Q: What does PBEsol on HSE06 geometries give for the H_i-Sc_Hf complex in hafnium oxide (Pca21) (charge -1, spin 1/2, about C1 symmetry, nucleus: Hf with 7 O at 2.05 to 2.22 Å, 4.68 Å from the atom with the most spin) (remark: hardly checked against measurements for such a metal; this charge is never the stable one; the electron may be partly the host's own; the orbital term is left out, and may be large; the isotropic part lacks core polarization)?
A: The isotropic hyperfine coupling constant of ¹⁷⁷Hf is 34.5 MHz and the ¹⁷⁷Hf anisotropic hyperfine parameter b (A∥ = a + 2b) is 0.94 MHz.

Q: What does HSE06 give for La on Zr's site next to Sc on Hf's site in HfZrO4 (Pc) (polar orthorhombic phase, Hf and Zr in alternate (001) planes, charge -1, spin 1/2, about C1 symmetry, nucleus: Hf with 7 O at 2.03 to 2.26 Å, 3.98 Å from the atom with the most spin) (remark: this charge is never the stable one; the isotropic part lacks core polarization)?
A: The isotropic hyperfine coupling constant of ¹⁷⁷Hf is 14.5 MHz and the ¹⁷⁷Hf anisotropic hyperfine parameter b (A∥ = a + 2b) is 4.20 MHz.